Computed values

## Ge2 N2 O1 in Cmc2_1, -3.6% biaxial strain in the (100) plane
HSE06@PBE results
calculated minimum vertical band gap: 4.290 eV

## Mo1 Nb1 S4 in P-6m2, +0.5% uniaxial strain along [11-20]
LDA results
calculated VBM–CBM gap: 0.0 eV

## Cd1 O4 Sn1 Zn2 in Pm
PBEsol results
E_f: -1.3 eV/atom

## cubic Li3Bi in Fm-3m, +2.4% biaxial strain in the (001) plane, other dimensions held
PBE0@PBE results
calculated minimum vertical band gap: 2.069 eV

## indium(II) sulfide, nanosheet, +2.4% uniaxial strain along a shortest lattice vector
AM05 results
calculated VBM–CBM gap: 1.7 eV

## Nb1 O5 Ta1 in P2/m, -0.75% biaxial strain in the (001) plane
PBEsol results
longest O bond length in the first coordination shell: 2.127 Å
perpendicular strain ε_⊥ along the (001) normal: 0.963 %

## B1 N2 Sb1 in P-6m2
LDA results
average DOS within approximately ±0.2 eV of the Fermi level: 0.417 states/eV per atom

## MgCdPb2O4 in Pm
MACE-MPA-0 (machine-learned potential) results
cell volume per atom: 20 Å³/atom